Q: What does RPBE give for magnesium at the coincidence interface joining Ru(0001) to β-Si<sub>3</sub>N<sub>4</sub>(0001) (1 solute per 1.58 nm², 25:3 surface unit cell match, twist angle 30°, Si<sub>3</sub>N<sub>4</sub> strain 2.6% and 2.6%) (remark: the same calculation in r2SCAN missed its lab check; an idealized interface, with no sites tried inside the Si3N4; includes a transfer of charge that parted faces wouldn't have)?
A: The Rice-Wang change in the work of separation per solute atom (negative if embrittling) (solute on the Si3N4 fracture surface) is 0.00 eV.

Q: What does transition-state theory on HSE06-D3(BJ)//r²SCAN+rVV10 give for the reaction PH3(g) → PH2* + H* (dissociative adsorption) at the two atoms of one dimer (bare Si and bare Si) on clean Si(001)-2×1, with one Sb atom just under the site (2.36 nm² cell) (remark: r2SCAN+rVV10 missed its lab check on barriers; its electronic state is in doubt)?
A: The log10 of the rate of crossing the barrier in s⁻¹ (from the gas at 1 Torr, per free site, 1000 °C) is 4.6, the log10 of the rate constant of crossing the barrier in s⁻¹ (from the adsorbed state, 400 °C) is 6.6, the log10 of the rate constant of crossing the barrier in s⁻¹ (from the adsorbed state, 600 °C) is 7.9, the log10 of the rate constant of crossing the barrier in s⁻¹ (from the adsorbed state, 800 °C) is 8.8 and the log10 of the rate constant of crossing the barrier in s⁻¹ (from the adsorbed state, 1000 °C) is 9.4.